Computed values

rocksalt NbC (space group Fm$\bar{3}$m, no. 225), Bi-on-Nb substitution (Bi$_{\mathrm{Nb}}$), site fraction 1/16 by PBEsol+DMFT → largest persistent d-electron local moment in the paramagnet 0.100 μ_B, largest equal-time local magnetic moment of any d shell 1.656 μ_B
CaCoNiGe$_2$ (space group I$\bar{4}$m2, no. 119) by PBEsol+DMFT → largest persistent d-electron local moment in the paramagnet 0.347 μ_B, largest equal-time local magnetic moment of any d shell 1.420 μ_B
tetragonal MoO$_2$ by PBEsol+DMFT → largest persistent d-electron local moment in the paramagnet 1.634 μ_B, largest equal-time local magnetic moment of any d shell 2.123 μ_B
Mg$_2$CoIrSn$_2$ (space group P$\bar{4}$m2, no. 115) by PBEsol+DMFT → largest persistent d-electron local moment in the paramagnet 0.220 μ_B, largest equal-time local magnetic moment of any d shell 1.378 μ_B, quasiparticle mass enhancement 1.193
monoclinic WP$_2$, Nb-on-W substitution (Nb$_{\mathrm{W}}$), site fraction 1/12 by PBEsol+DMFT → largest persistent d-electron local moment in the paramagnet 0.096 μ_B, largest equal-time local magnetic moment of any d shell 1.699 μ_B
PdNi$_4$ (space group C2/m, no. 12) by PBEsol+DMFT → largest persistent d-electron local moment in the paramagnet 0.404 μ_B, largest equal-time local magnetic moment of any d shell 1.044 μ_B, quasiparticle mass enhancement 2.483
MnTe$_2$ (space group Cmcm, no. 63), neutral antisite Mn on the Te sublattice (Mn$_{\mathrm{Te}}$), simulation box of 24 atoms by PBEsol+DMFT → largest persistent d-electron local moment in the paramagnet 3.919 μ_B, largest equal-time local magnetic moment of any d shell 4.005 μ_B
Fe3Pd2Ni2 (space group P-1) by PBEsol+DMFT → largest persistent d-electron local moment in the paramagnet 2.462 μ_B, largest equal-time local magnetic moment of any d shell 2.722 μ_B
HMnOCl (space group Cmc2$_1$, no. 36), Zn-on-Mn substitution (Zn$_{\mathrm{Mn}}$), site fraction 1/8 by PBEsol+DMFT → largest persistent d-electron local moment in the paramagnet 4.874 μ_B, largest equal-time local magnetic moment of any d shell 4.886 μ_B
La2NiPtO6 (space group C2/m), Cr substituting for Ni, 1 in 4 by PBEsol+DMFT (remark: not the ground state) → largest persistent d-electron local moment in the paramagnet 3.416 μ_B, largest equal-time local magnetic moment of any d shell 3.565 μ_B
AgInTe$_2$ (space group I$\bar{4}$2d, no. 122), Mo-on-Ag substitution (Mo$_{\mathrm{Ag}}$), site fraction 1/8 by PBEsol+DMFT → largest persistent d-electron local moment in the paramagnet 1.185 μ_B, largest equal-time local magnetic moment of any d shell 2.050 μ_B
SrNi2F6 (space group P-31m) by PBEsol+DMFT → largest persistent d-electron local moment in the paramagnet 1.933 μ_B, largest equal-time local magnetic moment of any d shell 1.949 μ_B
CuNiIrS$_4$ (space group Imma, no. 74) by PBEsol+DMFT → largest persistent d-electron local moment in the paramagnet 0.146 μ_B, largest equal-time local magnetic moment of any d shell 1.129 μ_B
ordered KHf$_{0.25}$Ti$_{0.75}$S$_2$ (space group R$\bar{3}$m, no. 166) by PBEsol+DMFT → largest persistent d-electron local moment in the paramagnet 0.704 μ_B, largest equal-time local magnetic moment of any d shell 1.609 μ_B, quasiparticle mass enhancement 1.756
Ti$_4$MoCu$_3$ (space group P4/mmm, no. 123) by PBEsol+DMFT → largest persistent d-electron local moment in the paramagnet 0.607 μ_B, largest equal-time local magnetic moment of any d shell 1.747 μ_B
PbSb2O6-type MnSb$_2$O$_6$ by PBEsol+DMFT → largest persistent d-electron local moment in the paramagnet 4.876 μ_B, largest equal-time local magnetic moment of any d shell 4.888 μ_B
CaNi2RuO6 (space group R3) by PBEsol+DMFT → largest persistent d-electron local moment in the paramagnet 2.167 μ_B, largest equal-time local magnetic moment of any d shell 2.578 μ_B
Zn$_2$SiO$_4$-V, Mn-on-Si substitution (Mn$_{\mathrm{Si}}$), site fraction 1/4 by PBEsol+DMFT → largest persistent d-electron local moment in the paramagnet 2.959 μ_B, largest equal-time local magnetic moment of any d shell 3.168 μ_B
TaWSSe3 (space group P-6m2), Nb substituting for Ta, 1 in 6 by PBEsol+DMFT → largest persistent d-electron local moment in the paramagnet 0.295 μ_B, largest equal-time local magnetic moment of any d shell 1.709 μ_B
CoAl$_{12}$ (space group Im$\bar{3}$, no. 204), (001)-oriented surface, 7.4 Å slab by PBEsol+DMFT → largest persistent d-electron local moment in the paramagnet 0.108 μ_B, largest equal-time local magnetic moment of any d shell 1.349 μ_B, quasiparticle mass enhancement 1.050
TiMo$_3$S$_4$Se$_4$ (space group P3m1, no. 156) by PBEsol+DMFT → largest persistent d-electron local moment in the paramagnet 0.016 μ_B, largest equal-time local magnetic moment of any d shell 1.747 μ_B
MgScIrNi (space group F$\bar{4}$3m, no. 216), (110)-oriented surface, 4.4 Å slab by PBEsol+DMFT → largest persistent d-electron local moment in the paramagnet 0.095 μ_B, largest equal-time local magnetic moment of any d shell 0.953 μ_B, quasiparticle mass enhancement 1.178
Co$_2$HfSi$_2$ (space group I4/mmm, no. 139), Bi-on-Si substitution (Bi$_{\mathrm{Si}}$), x_Bi = 25% by PBEsol+DMFT → largest persistent d-electron local moment in the paramagnet 0.210 μ_B, largest equal-time local magnetic moment of any d shell 1.356 μ_B
MoRh2Co (space group Amm2) by PBEsol+DMFT → largest persistent d-electron local moment in the paramagnet 0.473 μ_B, largest equal-time local magnetic moment of any d shell 1.796 μ_B, quasiparticle mass enhancement 1.508
Cs$_2$PbCrCl$_6$ (space group I4/m, no. 87) by PBEsol+DMFT → largest persistent d-electron local moment in the paramagnet 3.863 μ_B, largest equal-time local magnetic moment of any d shell 3.922 μ_B
Mn2CrCGe (space group I4/mcm), (100) surface, 5.2 Å film by PBEsol+DMFT → largest persistent d-electron local moment in the paramagnet 2.775 μ_B, largest equal-time local magnetic moment of any d shell 3.101 μ_B
NaLaNiWO6 (space group P21/m), neutral O vacancy (site 4 of 4), 40-atom cell by PBEsol+DMFT → largest persistent d-electron local moment in the paramagnet 1.868 μ_B, largest equal-time local magnetic moment of any d shell 1.917 μ_B
Ta$_3$VN$_4$ (space group P$\bar{6}$m2, no. 187), (11$\bar{2}$0)-oriented surface, 7.2 Å slab by PBEsol+DMFT → largest persistent d-electron local moment in the paramagnet 0.896 μ_B, largest equal-time local magnetic moment of any d shell 1.909 μ_B, quasiparticle mass enhancement 1.392
MgMnCr$_4$Se$_8$ (space group F$\bar{4}$3m, no. 216) by PBEsol+DMFT → largest persistent d-electron local moment in the paramagnet 4.749 μ_B, largest equal-time local magnetic moment of any d shell 4.778 μ_B
Co3CuAu4In4 (space group P2/m) by PBEsol+DMFT → largest persistent d-electron local moment in the paramagnet 0.845 μ_B, largest equal-time local magnetic moment of any d shell 1.557 μ_B, quasiparticle mass enhancement 2.043
MnHfAs$_2$ (space group P$\bar{3}$m1, no. 164), Sb-on-As substitution (Sb$_{\mathrm{As}}$) (next to 3 Hf and 3 Mn), site fraction 1/16 by PBEsol+DMFT → largest persistent d-electron local moment in the paramagnet 3.747 μ_B, largest equal-time local magnetic moment of any d shell 3.873 μ_B
Sc$_2$MnGaC (space group C2/m, no. 12) by PBEsol+DMFT → largest persistent d-electron local moment in the paramagnet 0.542 μ_B, largest equal-time local magnetic moment of any d shell 2.050 μ_B, quasiparticle mass enhancement 1.433